Calculated properties

| crystal | method | remark | thermochemical threshold energy at 0 K [eV] |
|---|---|---|---|
| the gas-phase ion-pair formation e⁻ + GaBr3(PMe3) → GaBr3⁻ + PMe3⁺ + e⁻ | B2GP-PLYP-D3(BJ)//ωB97X-D3(BJ) | not checked against measurements | 7.36 |